First-principles data

Q: What does DFT (r2SCAN) give for a Zn atom (bonded to 4 O; 3.64 Å from the defect) at an O vacancy holding one H (charge -1; as H on metal; the missing O was bonded to 2 Ga and 1 Zn; nearest metals Zn at 1.6 Å, Ga at 1.8 Å, Ga at 1.9 Å, Zn at 3.2 Å and In at 3.3 Å) in InGaZnO4 in the amorphous phase (remark: such values missed their lab check; a learned potential made the glass; it may ionize in a larger cell; metals trap two of the electrons, and in HSE06 such forms are almost never as stable as charge +1; the sign means little, as η is near 1)?
A: The ⁶⁷Zn quadrupolar coupling constant C_Q is 16.7 MHz and the EFG tensor asymmetry is 0.98.